Simulation summary

We ran rev-vdW-DF2 on a parallel AlSe bilayer (GaSe prototype) translating from AbbA BccB to AbbA CaaC stacking (sites lettered from the bottom, anions in capitals) (remark: not checked against measurements; sensitive to the choice of valence shells) and found that its shear DW energy (FK model) is 0.636 eV/nm, its tensile domain-wall energy per unit length in the FK model is 1.030 eV/nm and its width of a tensile stacking boundary according to the Frenkel-Kontorova model is 7.06 nm.